Simulation summary

zinc-blende CdS [F-43m], -1% biaxial strain in the (110) plane by PET-OMat-S (machine-learned potential) → strain energy 1.382 meV atom⁻¹, mean biaxial stress (tension positive) -0.844 GPa
Sc2RuAgC [P4/mmm] by vdW-DF2 → c33 345.2 GPa, c44 37.11 GPa, Hill-averaged Poisson ratio 0.293, longitudinal wave velocity of the polycrystalline aggregate 5.607 km/s, aggregate shear-wave velocity VS 3.035 km/s, elastic-constant Debye temperature TD 389.2 K
Zn3Al3SbAs2Se3 [Cm, #8] by vdW-DF3-opt2 → mean atomic volume 24 Å^3/atom
Ag2Cu2TiTe4 [I-42m, #121], +1.5% (001) biaxial strain, out-of-plane dimension fixed by HSE06 → mean NN distance 2.662 Å, shortest Ti–X distance (X in the first shell) 2.641 Å, maximum first-shell bond length around titanium 2.641 Å